Simulation summary

Within optB88-vdW//rev-vdW-DF2, the dissociation of adsorbed NC(O)O into adsorbed CO₂ and N on Cu(111) (remark: the same calculation in rev-vdW-DF2 missed its lab check) is found to have an activation energy (E_a) relative to the adsorbed reactant state of 0.49 eV. Within scalar-relativistic MP2, an isolated pair of neutral S and Ag atoms (lowest electronic state found, classical scattering by the repulsive part of the potential, by centre-of-mass energy) (remark: not checked against measurements) is found to have a transport cross-section σ_tr at E = 100 eV of 3.73 Å², a transport cross-section σ_tr at E = 300 eV of 2.35 Å², a transport cross-section σ_tr at E = 1000 eV of 1.25 Å² and a transport cross-section σ_tr at E = 3000 eV of 0.605 Å². A Si_Ga-Va_Zn pair in ZnGaInO₄ [P2/m, #10] (Ga and Zn ordered in rows, charge 0, spin 1/2, about C1 symmetry, nucleus: O with 3 In at 2.09 to 2.10 Å, 3.07 Å from the atom with the most spin) was studied in r²SCAN on HSE06 geometries (remark: this charge is never the stable one), where its C_Q(¹⁷O) equals 2.92 MHz and its net unpaired spin inside the atomic Voronoi polyhedron equals 0.063 electrons. an isolated neutral Ga–Tc atom pair (lowest state found, E(AB) − E(A) − E(B)) was studied in scalar-relativistic r²SCAN (remark: not checked against measurements; r2SCAN's free Tc atom has a configuration that isn't the lowest in CCSD(T)), where its interaction energy at a separation of 1 Å equals 141.3 eV, its interaction energy at a separation of 1.1 Å equals 90.10 eV, its interaction energy at a separation of 1.2 Å equals 57.83 eV, its interaction energy at a separation of 1.3 Å equals 37.19 eV, its interaction energy at a separation of 1.4 Å equals 23.37 eV and its interaction energy at a separation of 1.5 Å equals 14.36 eV.